DFT results

compound, case, theory, remark, emission FWHM at 0 K for electron capture in charge state +5 [eV]
baddeleyite-type HfO2, "As_O defect, O site with Hf coordination number 3 and average bond distance 2.08 Å, supercell moment 0 μB for charge +5, 1 μB for charge +4, metastable atomic arrangement for charge +4", DD-r²SCAN, it has rearranged away from the named sites; one charge is never the lowest (negative U); such values missed their lab check, 0.41